First-principles data

We ran r2SCAN+rVV10 on vacancy-compensated Zn-doped Pca2₁ Hf$_{0.5}$Zr$_{0.5}$O$_{2}$, Zn on 3.12% of cation sites and vacancies on 1.56% of O sites ((111) epitaxial film, biaxial strain of +2%, alloy modelled by one Zr$_{16}$Hf$_{15}$ZnO$_{63}$ SQS, spatially uniform switching where the spacer layers turn polar and the polar layers turn into spacers) (remark: another path to the same state is lower) and found that its V$_{TS}$ per cation is 35.82 Å^3 and its calculated bandgap energy (at the transition state) is 4.01 eV.